## a-SiO<sub>2</sub> (4.1 OH/nm²), reaction O-H* + EtI → O-C2H5* + HI (EtI = iodoethane), slab cell with a surface area of 1.45 nm²
r²SCAN+rVV10 results
remark: one patch of a glass that a learned potential made; the slab has a lower form
Bader charge on the reacting O atom in the transition state: -1.42 e
Bader charge on the reacting H atom in the transition state: 0.60 e
Bader charge on the reacting C atom in the transition state: 0.06 e
Bader charge on the reacting I atom in the transition state: -0.56 e

## a-HfO<sub>2</sub> (6.7 OH/nm²), reaction HfCpCl3 → Hf(C5H5)Cl2* + Cl* (HfCpCl3 = trichloro(cyclopentadienyl)hafnium), slab cell with a surface area of 1.19 nm²
r²SCAN+rVV10 results
remark: one patch of a glass that a learned potential made
Bader charge on the reacting O atom in the transition state: -1.30 e
Bader charge on the reacting Cl atom in the transition state: -0.78 e